{"compound": "an O vacancy near the interface of SiO2 on 4H-SiC(1-100)", "system": "0.3 Å into the amorphous SiO2 from interface 2, at a site bonded to 2 Si", "method": "TASK", "remark": "one site in one model; one charge is only metastable; the same calculation in HSE06 missed its lab check", "+2/+1 trap level above the valence band edge of 4H-SiC [eV]": -0.14, "+2/0 trap level above the valence band edge of 4H-SiC [eV]": -0.19, "+1/0 trap level above the valence band edge of 4H-SiC [eV]": -0.23}